crystal	space group	system	theory	remark	energy of formation [eV/atom]
SnC6Si	Amm2	-	DFT-LDA	doubtful: it includes the strain energy of another functional's geometry	0.81
SnTi2Te3Se3	P3m1	-	r2SCAN+D3(BJ)	doubtful: it includes the strain energy of another functional's geometry	-0.77
lanthanum iron oxide (La2FeO4)	#139	-	DFT (r2SCAN)	doubtful	-3.00
LaB2C	R-3m	-	DFT-LDA	-	-0.45
Sn3Mg3S2Te4	#99	-	DFT (r2SCAN)	-	-0.65
CSe2	#136	initialized in the P41212 phase	optB88-vdW	-	0.73
CaIr2In7 intermetallic	#139	-	DFT (PBEsol)	-	-0.25
C5H4F2OS2	#15	-	r2SCAN+D3(BJ)-ATM	-	-0.47
Al2Ir2FeMnTi2	#115	-	hybrid DFT (HSE06)	-	-0.65
CaAuCd3 intermetallic	#107	-	vdW-DF3-opt2	-	-0.36
zinc indium tin oxide (ZnIn2SnO6)	#146	-	DFT (PBEsol)	-	-1.64
vanadium tin sulfide (VSn4S10)	#164	-	r2SCAN+D3(BJ)	-	-0.66